hexagonal tungsten monocarbide (WC) (P-6m2), WC-type structure, in biaxial tension in (11-20), equal strains in the plane, free along its normal / r²SCAN (remark: past the first instability in r2SCAN) / mean in-plane true stress σ_∥ (biaxial ε = 12%): 66.9 GPa / mean in-plane true stress σ_∥ (biaxial ε = 14%): 69.0 GPa / mean in-plane true stress σ_∥ (biaxial ε = 16%): 68.2 GPa / mean in-plane true stress σ_∥ (biaxial ε = 18%): 50.9 GPa